Computed values

Task: estimate the a mean-field microkinetic model on optB88-vdW//rev-vdW-DF2 (worse than guessing on published processes) result for molybdenum thermal ALD on the Mo(110) surface by alternating Mo(PF3)6 and NH3 pulses (doses: 10 Pa for 2 s then 100 Pa for 10 s, with 5 s purges) (remark: this model missed its lab check; no growth of Mo, with solid MoN favoured; that may be false, as this functional puts deposition too far uphill; not yet steady).
Answer: net Mo gain per ALD cycle at a substrate temperature of 100 °C 0.00 atoms/nm²